At the ωB97M-V//ωB97X-D3(BJ) level, the gas-phase dissociation PH(NMe2)⁺ → PH + NMe2⁺ (remark: not checked against measurements; a ground state's spin is unsure; the ion is taken intact, though it has a lower isomer) shows a ΔE of dissociation at 0 K of 5.18 eV.
At the r²SCAN+rVV10 level, a free-standing (100) film of 8 cation layers cut from tetragonal (P42/nmc) ZrO2 (indexed on a 3.6 × 3.6 × 5.2 Å cell, with 3 × (O added as a peroxide) on each face per 37 Å² cell) (remark: not checked against measurements; it may have no barrier to the lower form; only metastable) shows a Δd_1,2/d_bulk (cation layers counted from the surface, average of both surfaces) of 5.6 %, a Δd_2,3/d_bulk (cation layers counted from the surface, average of both surfaces) of -1.4 %, a Δd_3,4/d_bulk (cation layers counted from the surface, average of both surfaces) of 0.2 % and a Δd_4,5/d_bulk (cation layers counted from the surface, average of both surfaces) of 0.3 %.
At the ωB97M-V//ωB97X-D3(BJ) level, gaseous GaF2(NH2) (name: amidodifluorogallium) shows an E(cation, optimized) − E(cation, neutral geometry) of -0.60 eV.
According to optB88-vdW//rev-vdW-DF2, the reaction SiClOC(CH3)(CHC(CH3)(O))* → acac* + SiCl* on Ru/Si-terminated CsCl-type RuSi(110) (acac: acetylacetonate) (remark: the same calculation in rev-vdW-DF2 missed its lab check; no saddle was found on the path) has a proposed-path barrier height above the adsorbed initial state of 0.68 eV.